{"compound": "orthorhombic copper metagermanate", "system": "lead at the germanium position, 1 in 8", "method": "rVV10", "remark": "not the ground state; doubtful: the moment doesn't fit the electron count, so bands are partly filled on this k-mesh", "calculated gap between filled and empty levels [eV]": 0.000}
{"compound": "AlB2-type niobium diboride", "space_group": "P6/mmm", "system": "nickel at the niobium position, 1 in 8", "method": "PET-OMat-S (machine-learned potential)", "substitution energy [eV]": 2.14}
{"compound": "γ-dimagnesium silicate", "system": "germanium at the magnesium position, 1 in 8", "method": "HSE", "lattice constant a [Å]": 5.770, "lattice constant c [Å]": 8.150, "mean distance from the doped site to its 6 nearest neighbours [Å]": 2.212, "change in volume per atom [%]": 3.695}
{"compound": "tetragonal VTaO4", "space_group": "I41md", "system": "neutral oxygen vacancy (next to 2 Ta and 1 V), 36-atom cell", "method": "LC-ωPBE", "calculated widest gap near the Fermi level [eV]": 5.628, "calculated gap between filled and empty levels [eV]": 5.628, "net spin moment of the cell [μB]": 14, "largest spin moment on one atom [μB]": 2.182}
{"compound": "Au3Cu", "space_group": "Pm-3m", "system": "Ga substituting for Cu, 1 in 8", "method": "r²SCAN", "density of states within about 0.4 eV of the Fermi level [states/eV per atom]": 0.294}
{"compound": "tetragonal WInO4", "space_group": "I41/a", "method": "AM05", "remark": "doubtful: it includes the strain energy of another functional's geometry", "formation energy [eV per atom]": -1.81}
{"compound": "monoclinic CaY3Bi4(110) slab", "space_group": "P2/c", "system": "11.2 Å film", "method": "r²SCAN+SOC", "remark": "doubtful", "density of states within about 0.2 eV of the Fermi level [states/eV per atom]": 0.461}
{"compound": "KTlCu2Cl4", "space_group": "I222", "system": "(010) surface, 7.4 Å film", "method": "GGA-PBEsol", "remark": "doubtful: the cells may differ in a second way, such as a distortion that only some of them made, so their differences needn't come from the stated change", "electron affinity [eV]": 3.37}
{"compound": "GaAl3P2Sb2", "space_group": "Cm", "system": "(010) surface, 10.3 Å film", "method": "HISS", "calculated smallest direct gap [eV]": 1.740}
{"compound": "monoclinic PbAl2TiO6(001) slab", "space_group": "C2/c", "system": "8.3 Å film", "method": "MACE-MPA-0 (machine-learned potential)", "surface energy [J/m²]": 0.79}
{"compound": "tetragonal NiTaO4(110) slab", "space_group": "I41md", "system": "4.6 Å film", "method": "r²SCAN", "electron affinity [eV]": 6.46}
{"compound": "triclinic Sc3PTe", "space_group": "P-1", "system": "neutral oxygen interstitial, 30-atom cell, from the pure elements", "method": "GGA-PBEsol", "formation energy [eV]": -5.35}
{"compound": "tetragonal Pb2Sn2SSe3(110) slab", "space_group": "P4mm", "system": "11.9 Å film", "method": "sX-LDA", "calculated smallest direct gap [eV]": 0.847}
{"compound": "Ga2Al4P3As3", "space_group": "P3m1", "system": "Si substituting for Ga (site 1 of 2), 1 in 8", "method": "HSE", "remark": "doubtful", "calculated widest gap near the Fermi level [eV]": 1.414}
{"compound": "Hf2ZrSe4Te2", "space_group": "Cm", "method": "HSE06+D3", "calculated smallest direct gap [eV]": 0.676}
{"compound": "rhombohedral Zn2Cr3AlSe8", "space_group": "R-3m", "system": "neutral copper interstitial, 28-atom cell", "method": "HSE", "calculated widest gap near the Fermi level [eV]": 1.096, "calculated gap between filled and empty levels [eV]": 0.000, "net spin moment of the cell [μB]": 19, "largest spin moment on one atom [μB]": 3.321}